Simulation summary

Task: estimate the SevenNet-0+D3(BJ) (machine-learned potential) result for Al2CO (P-6m2).
Answer: volume 10 Å³/atom

Task: estimate the PBEsol result for Sn3Ge5 (Pm) (at 0.5 GPa).
Answer: volume 27 Å³/atom